Computed values

Calculations on gallium nitride with G0W0@r2SCAN yield an electrons' onset of fast impact ionisation by G0W0 of 10.7 eV, a calculated band gap by G0W0, as the ionisation rates use it of 3.51 eV, a holes' onset of fast impact ionisation by G0W0 of 11.9 eV and a lifetime of electrons 15 eV above the conduction bottom by G0W0 of 1.57 fs. In experiments on GaN (P63mc), the band gap is 3.39 eV (300 K).
With G0W0@r2SCAN, we obtain for scheelite-type strontium molybdate (space group No. 88) an electrons' onset of fast impact ionisation by G0W0 of 9.9 eV, a calculated band gap by G0W0, as the ionisation rates use it of 6.24 eV, a holes' onset of fast impact ionisation by G0W0 of 13.9 eV and a lifetime of electrons 15 eV above the conduction bottom by G0W0 of 1.36 fs.
Calculations on wurtzite gallium arsenide with G0W0@r2SCAN yield an electrons' onset of fast impact ionisation by G0W0 of 5.54 eV, a calculated band gap by G0W0, as the ionisation rates use it of 1.39 eV, a holes' onset of fast impact ionisation by G0W0 of 4.9 eV and a lifetime of electrons 15 eV above the conduction bottom by G0W0 of 0.54 fs. When GaAs (F-43m) is measured, the band gap is 1.42 eV (300 K).
With G0W0@r2SCAN, we obtain for monoclinic hafnium tungstate (space group No. 15) an electrons' onset of fast impact ionisation by G0W0 of 9.14 eV, a calculated band gap by G0W0, as the ionisation rates use it of 5.52 eV, a holes' onset of fast impact ionisation by G0W0 of 17.2 eV and a lifetime of electrons 15 eV above the conduction bottom by G0W0 of 1.35 fs.
With G0W0@r2SCAN, we obtain for ternary skutterudite Ge₃Ir₂S₃ (space group No. 148) an electrons' onset of fast impact ionisation by G0W0 of 4.36 eV, a calculated band gap by G0W0, as the ionisation rates use it of 1.56 eV, a holes' onset of fast impact ionisation by G0W0 of 5.0 eV and a lifetime of electrons 15 eV above the conduction bottom by G0W0 of 0.58 fs.
With G0W0@r2SCAN, we obtain for hexagonal InAlS₃ (space group No. 169) an electrons' onset of fast impact ionisation by G0W0 of 7.34 eV, a calculated band gap by G0W0, as the ionisation rates use it of 3.94 eV, a holes' onset of fast impact ionisation by G0W0 of 4.8 eV and a lifetime of electrons 15 eV above the conduction bottom by G0W0 of 0.64 fs.
With G0W0@r2SCAN, we obtain for wurtzite MgTe (space group P63mc) an electrons' onset of fast impact ionisation by G0W0 of 7 eV, a calculated band gap by G0W0, as the ionisation rates use it of 4.07 eV, a holes' onset of fast impact ionisation by G0W0 of 9.8 eV and a lifetime of electrons 15 eV above the conduction bottom by G0W0 of 0.49 fs. Measurements on it find a band gap of 3.49 eV (β, wurtzite, direct).
Calculations on cubic ordered ZnTe₀.₇₅Se₀.₂₅ (space group No. 215) with G0W0@r2SCAN yield an electrons' onset of fast impact ionisation by G0W0 of 6.76 eV, a calculated band gap by G0W0, as the ionisation rates use it of 2.26 eV, a holes' onset of fast impact ionisation by G0W0 of 10.9 eV and a lifetime of electrons 15 eV above the conduction bottom by G0W0 of 0.59 fs.
With G0W0@r2SCAN, we obtain for monoclinic silver sulfite (space group No. 14) an electrons' onset of fast impact ionisation by G0W0 of 6.76 eV, a calculated band gap by G0W0, as the ionisation rates use it of 3.79 eV, a holes' onset of fast impact ionisation by G0W0 of 7.3 eV and a lifetime of electrons 15 eV above the conduction bottom by G0W0 of 0.98 fs. When it is measured, the optical gap is 3.31 eV (powder, UV-vis diffuse reflectance).
Calculations on orthorhombic Mg₂CdO₃ (space group No. 71) with G0W0@r2SCAN yield an electrons' onset of fast impact ionisation by G0W0 of 12.17 eV, a calculated band gap by G0W0, as the ionisation rates use it of 4.09 eV, a holes' onset of fast impact ionisation by G0W0 of 17.5 eV and a lifetime of electrons 15 eV above the conduction bottom by G0W0 of 3.51 fs.
Calculations on monoclinic ScSeS (space group No. 12) with G0W0@r2SCAN yield an electrons' onset of fast impact ionisation by G0W0 of 4.66 eV, a calculated band gap by G0W0, as the ionisation rates use it of 2.03 eV, a holes' onset of fast impact ionisation by G0W0 of 4.3 eV and a lifetime of electrons 15 eV above the conduction bottom by G0W0 of 0.43 fs.
With G0W0@r2SCAN, we obtain for cubic ordered CdTe₀.₈₇₅S₀.₁₂₅ (space group No. 216) an electrons' onset of fast impact ionisation by G0W0 of 6.7 eV, a calculated band gap by G0W0, as the ionisation rates use it of 1.48 eV, a holes' onset of fast impact ionisation by G0W0 of 7.7 eV and a lifetime of electrons 15 eV above the conduction bottom by G0W0 of 0.59 fs.
Calculations on orthorhombic potassium tetrabromoindate (space group No. 52) with G0W0@r2SCAN yield an electrons' onset of fast impact ionisation by G0W0 of 11.04 eV, a calculated band gap by G0W0, as the ionisation rates use it of 5.83 eV, a holes' onset of fast impact ionisation by G0W0 of 12.0 eV and a lifetime of electrons 15 eV above the conduction bottom by G0W0 of 1.72 fs.
Calculations on orthorhombic strontium hydroxide iodide (space group No. 62) with G0W0@r2SCAN yield an electrons' onset of fast impact ionisation by G0W0 of 9.14 eV, a calculated band gap by G0W0, as the ionisation rates use it of 6.08 eV, a holes' onset of fast impact ionisation by G0W0 of 11.1 eV and a lifetime of electrons 15 eV above the conduction bottom by G0W0 of 0.80 fs.
With G0W0@r2SCAN, we obtain for MgSnSb2 (space group I-42d) an electrons' onset of fast impact ionisation by G0W0 of 4.13 eV, a calculated band gap by G0W0, as the ionisation rates use it of 1.13 eV, a holes' onset of fast impact ionisation by G0W0 of 3.0 eV and a lifetime of electrons 15 eV above the conduction bottom by G0W0 of 0.42 fs.
Calculations on ScSbSe3 (space group Pnma) with G0W0@r2SCAN yield an electrons' onset of fast impact ionisation by G0W0 of 4.6 eV, a calculated band gap by G0W0, as the ionisation rates use it of 1.72 eV, a holes' onset of fast impact ionisation by G0W0 of 4.1 eV and a lifetime of electrons 15 eV above the conduction bottom by G0W0 of 0.46 fs.
Calculations on tetragonal Na₃RuH₇ (space group No. 136) with G0W0@r2SCAN yield an electrons' onset of fast impact ionisation by G0W0 of 8.8 eV, a lifetime of electrons 15 eV above the conduction bottom by G0W0 of 0.96 fs and a calculated band gap by G0W0, as the ionisation rates use it of 4.67 eV.
Calculations on cubic K₂Sn₂S₃ (space group No. 199) with G0W0@r2SCAN yield an electrons' onset of fast impact ionisation by G0W0 of 5.04 eV, a calculated band gap by G0W0, as the ionisation rates use it of 2.04 eV, a holes' onset of fast impact ionisation by G0W0 of 4.8 eV and a lifetime of electrons 15 eV above the conduction bottom by G0W0 of 0.51 fs.
Calculations on Bi14MoO24 (space group P1) with G0W0@r2SCAN yield an electrons' onset of fast impact ionisation by G0W0 of 6.81 eV, a calculated band gap by G0W0, as the ionisation rates use it of 4.37 eV, a holes' onset of fast impact ionisation by G0W0 of 6.8 eV and a lifetime of electrons 15 eV above the conduction bottom by G0W0 of 0.86 fs.
With G0W0@r2SCAN, we obtain for tetragonal MgCdSn₂P₄ (space group No. 82) an electrons' onset of fast impact ionisation by G0W0 of 5.24 eV, a calculated band gap by G0W0, as the ionisation rates use it of 1.78 eV, a holes' onset of fast impact ionisation by G0W0 of 3.9 eV and a lifetime of electrons 15 eV above the conduction bottom by G0W0 of 0.46 fs.
Calculations on tetragonal HfSn₂O₄ (space group No. 135) with G0W0@r2SCAN yield an electrons' onset of fast impact ionisation by G0W0 of 7.51 eV, a holes' onset of fast impact ionisation by G0W0 of 6.4 eV, a lifetime of electrons 15 eV above the conduction bottom by G0W0 of 0.79 fs and a calculated band gap by G0W0, as the ionisation rates use it of 3.27 eV.
Calculations on BaTiF6 (space group R-3m) with G0W0@r2SCAN yield an electrons' onset of fast impact ionisation by G0W0 of 12.24 eV, a calculated band gap by G0W0, as the ionisation rates use it of 8.64 eV and a lifetime of electrons 15 eV above the conduction bottom by G0W0 of 5.32 fs.
Calculations on hexagonal MoTeSe (space group No. 186) with G0W0@r2SCAN yield an electrons' onset of fast impact ionisation by G0W0 of 2.99 eV, a calculated band gap by G0W0, as the ionisation rates use it of 1.03 eV, a holes' onset of fast impact ionisation by G0W0 of 3.4 eV and a lifetime of electrons 15 eV above the conduction bottom by G0W0 of 0.50 fs.
Calculations on orthorhombic SbAsSe₃ (space group No. 62) with G0W0@r2SCAN yield an electrons' onset of fast impact ionisation by G0W0 of 3.79 eV, a calculated band gap by G0W0, as the ionisation rates use it of 0.88 eV, a holes' onset of fast impact ionisation by G0W0 of 3.4 eV and a lifetime of electrons 15 eV above the conduction bottom by G0W0 of 0.50 fs.